Au2AgInSb (P3m1) / DFT (r2SCAN) / lattice constant a: 4.331 angstrom / lattice constant c: 6.938 angstrom / ρ_calc: 10.88 g/cm^3 / nearest-neighbor distance averaged over all atoms: 2.814 angstrom / closest atom–atom distance: 2.811 angstrom
VRh3 (P6_3/mmc) / DFT (r2SCAN) / lattice constant a: 5.379 angstrom / lattice constant c: 4.282 angstrom
Ba7Al13 (P-3m1), substitutional In on the Al site (InAl) (11-fold site), on 1 of 26 sublattice sites / DFT (r2SCAN) / lattice constant a: 6.065 angstrom / lattice constant c: 17.27 angstrom / mean distance between the dopant and its 11 nearest neighbours: 3.255 angstrom / volume change per atom: 0.727 %
NaCoNi2O6 (C2/m), substitutional N on the O site (NO) (site 1 of 2), on 1 of 30 sublattice sites / hybrid DFT (HSE06) / lattice constant a: 4.799 angstrom / unit-cell edge length b: 8.307 angstrom / lattice constant c: 5.916 angstrom / mean distance between the dopant and its 3 nearest neighbours: 1.807 angstrom / volume change per atom: 0.391 %
ordered Sn0.5Ge0.5SSe (P3m1), substitutional P on the Se site (PSe) (next to 3 Ge), on 1 of 8 sublattice sites / r²SCAN+D3(BJ) / lattice constant a: 3.641 angstrom / lattice constant c: 11.91 angstrom / mean distance between the dopant and its 3 nearest neighbours: 2.414 angstrom / volume change per atom: -0.765 %
Cd4Zn4Se7Te (Pm) / hybrid DFT (HSE06) / lattice constant a: 7.309 angstrom / unit-cell edge length b: 4.225 angstrom / lattice constant c: 14.07 angstrom
Sc3Co2In4 (P-6), substitutional Mn on the Co site (MnCo) (6-fold site), on 1 of 6 sublattice sites / DFT (r2SCAN) / lattice constant a: 7.771 angstrom / lattice constant c: 3.346 angstrom / mean distance between the dopant and its 6 nearest neighbours: 2.749 angstrom / volume change per atom: 1.661 %
ordered In0.625Ga0.375Te0.25Se0.75 (P1), substitutional Cl on the Se site (ClSe) (site 3 of 6), on 1 of 12 sublattice sites / r²SCAN+D3(BJ) / lattice constant a: 4.021 angstrom / unit-cell edge length b: 8.768 angstrom / lattice constant c: 13.78 angstrom / mean distance between the dopant and its 3 nearest neighbours: 2.666 angstrom / volume change per atom: 0.277 %
Fr2NaTlCl6 (Fm-3m), substitutional Br on the Cl site (BrCl), doped with 4.17% bromine / hybrid DFT (HSE06) / lattice constant a: 10.86 angstrom / mean distance between the dopant and its 2 nearest neighbours: 2.805 angstrom / volume change per atom: 0.781 %
Sr2NiCuP2 (P-6m2) / DFT (r2SCAN) / lattice constant a: 3.990 angstrom / lattice constant c: 8.813 angstrom
InS (Pnnm), Ga substituting for In, 1 in 16 / DFT (r2SCAN) / lattice constant a: 4.719 angstrom / unit-cell edge length b: 10.60 angstrom / lattice constant c: 3.942 angstrom / mean distance between the dopant and its 4 nearest neighbours: 2.445 angstrom / volume change per atom: -0.690 %
Cs2NaGaF6 (R-3m), Hg substituting for Na, 1 in 4 / DFT (r2SCAN) / lattice constant a: 6.255 angstrom / lattice constant c: 31.09 angstrom / mean distance between the dopant and its 6 nearest neighbours: 2.554 angstrom / volume change per atom: 4.006 %